Calculated properties

free-standing (101) slab of tetragonal (P42/nmc) ZrO2 with 6 cation layers, indexed on a 3.6 × 3.6 × 5.2 Å cell, bare, doped with 2 Nd for Zr and 1 O vacancy per 45 Å² cell, dopants in the outermost cation layer; LDA on r2SCAN+rVV10 geometries (remark: not checked against measurements); energy of solution of Nd from hexagonal Nd2O3, releasing monoclinic ZrO2 -0.942 eV per Nd; doping-induced change in the vacuum level difference (dopant-side surface minus opposite surface) -0.28 eV
slab model of the monoclinic Hf0.5Zr0.5O2 (001) surface (P21/c, free-standing, 6 cation layers), Hf and Zr in alternate planes, 2×1 cell, bare, doped with 2 Nd for Hf and 1 O vacancy per 53 Å² cell, dopants in the middle layers; one-shot HSE06 on r2SCAN+rVV10 orbitals and geometries (remark: not checked against measurements); energy of solution of Nd from hexagonal Nd2O3, releasing monoclinic HfO2 0.367 eV per Nd